According to PBEsol on r2SCAN+rVV10 geometries, a substrate-free HfO2 film with a thickness of 2 cation layers, cut parallel to the (001) plane of the polar Pca21 crystal (polar axis along c, uptake of 2 H2O per face per 26 Å² cell, face polarity as cut) (remark: not checked against measurements; the film left that phase as it relaxed, and what it became depends on the search) has a slab energy in excess of the bulk crystal and free H2O at 0 K, divided by the total area of both surfaces of -0.251 J m-2 and a relative energy ΔE taking the bulk m-phase (P21/c) and isolated H2O at 0 K as zero of -145.5 meV per cation.
At the r2SCAN+rVV10 level, a substrate-free Hf0.5Zr0.5O2 film with a thickness of 8 cation layers, cut parallel to the (101) plane of the polar Pca21 crystal (polar c axis, alternating Hf and Zr planes, 1×2 supercell, 1 OH⁻ adsorbed on the positive surface and 1 H⁺ on the negative surface per 74 Å² cell) (remark: not checked against measurements; includes the effect of the field from its faces' net charge) shows a slab energy in excess of the bulk crystal and free H2O at 0 K, divided by the total area of both surfaces of 1.799 J m-2, a relative energy ΔE taking the bulk m-phase (P21/c) and isolated H2O at 0 K as zero of 555.3 meV per cation and an adsorption energy ΔE_ads of H2O on the bare slab, normalized per pair of surface charges added (negative if stabilizing) of -3.749 eV.
At the PBEsol on r2SCAN+rVV10 geometries level, a substrate-free ZrO2 film with a thickness of 2 cation layers, cut parallel to the (100) plane of the polar Pca21 crystal (c as the polar axis, unpassivated) (remark: not checked against measurements; the film left that phase as it relaxed, and what it became depends on the search) shows a surface excess energy per unit area relative to the parent crystal, averaged over both sides of 1.279 J m-2, an energy with respect to the bulk monoclinic (P21/c) phase of 1079.8 meV per cation and an absolute vacuum-level difference between the two surfaces of 0.00 eV.